Calculated properties

[r2SCAN+rVV10] Dy₂GeO₅ in C2/c, No. 15, (20-1) facet: γ_surf = 1.20 J m-2
[r²SCAN] Zr₄CN₃ in R-3m, No. 166, (01-15) facet: γ_surf = 1.95 J m-2
[r²SCAN] La₃In₅O₁₂ in Ia-3d, No. 230, (211) facet (remark: may be polar): γ_surf = 1.33 J m-2
[r²SCAN] CuBe₂GaS₄ in I-42m, No. 121, (102) facet: γ_surf = 0.62 J m-2
[r²SCAN] MgNi2Sn2 in Pmmn, (011) surface, no spin: γ_surf = 1.03 J m-2
[r²SCAN] cadmium pyrophosphate in P-1, No. 2, (021) facet: γ_surf = 0.53 J m-2
[r2SCAN+rVV10] KLuZnTe₃ in Cmcm, No. 63, (041) facet: γ_surf = 0.40 J m-2
[r²SCAN] scandium metaphosphate in Cc, No. 9, (130) facet (remark: may be polar): γ_surf = 1.23 J m-2
[r2SCAN+rVV10] InSbTe3 in R3m, (10-14) surface: γ_surf = 0.38 J m-2
[r²SCAN] ZnAlBS₄ in I-4, No. 82, (101) facet (remark: may be polar): γ_surf = 0.63 J m-2
[r²SCAN] Y₃HgS in Pnma, No. 62, (203) facet: γ_surf = 1.12 J m-2
[r²SCAN] Sc3MgIn in Cmcm, (001) surface: γ_surf = 1.20 J m-2
[r²SCAN] AgCuHgGeS₄ in I-4, No. 82, (103) facet: γ_surf = 0.40 J m-2
[r2SCAN+rVV10] Ca₄S₃ in R-3m, No. 166, (0001) facet: γ_surf = 0.80 J m-2
[r²SCAN] Sr₂Ta₅O₉ in P4/mmm, No. 123, (102) facet: γ_surf = 1.67 J m-2
[r²SCAN] Ba₅Ga₂Bi in I4/mcm, No. 140, (102) facet (remark: perhaps lowered by a distortion): γ_surf = 0.43 J m-2
[r2SCAN+rVV10] TlSn3Te4 in Cmmm, (201) surface: γ_surf = 0.32 J m-2
[r²SCAN] Sc₇Ge₂Te₂ in Imm2, No. 44, (051) facet: γ_surf = 0.95 J m-2
[r2SCAN+rVV10] SrPtAs in P6₃/mmc, No. 194, (10-13) facet: γ_surf = 1.07 J m-2
[r²SCAN] Y₂Ti₂Co₁₅ in R-3m, No. 166, (10-14) facet: γ_surf = 2.25 J m-2
[r²SCAN] rhombohedral perovskite lanthanum gallate, (10-14) facet: γ_surf = 1.19 J m-2
[r²SCAN] distrontium iridium tetroxide in I4/mmm, No. 139, (211) facet: γ_surf = 1.04 J m-2
[r²SCAN] Nb5InC2 in Immm, (015) surface: γ_surf = 2.28 J m-2
[r²SCAN] CsCl-type ScAg, (111) facet: γ_surf = 1.35 J m-2
[r2SCAN+rVV10] Ga6SnTe10 in C2, (100) surface: γ_surf = 0.58 J m-2
[PBEsol] Fe₄CoGe in P4/mmm, No. 123, (111) facet: γ_surf = 2.35 J m-2
[r²SCAN] sodium telluride in Fm-3m, No. 225, (331) facet: γ_surf = 0.29 J m-2
[r2SCAN+rVV10] C₈N₂F₄ in P2₁2₁2₁, No. 19, (101) facet: γ_surf = 0.17 J m-2
[r²SCAN] Fe₅Co₆Si in Immm, No. 71, (123) facet: γ_surf = 2.55 J m-2
[r²SCAN] A15 V₃Ir, (110) facet: γ_surf = 3.37 J m-2
[r²SCAN] Sr₄LaO(BO₃)₃ in Cm, No. 8, (001) facet: γ_surf = 0.91 J m-2
[r²SCAN] Nb₃Al₂N in P4₁32, No. 213, (210) facet: γ_surf = 2.37 J m-2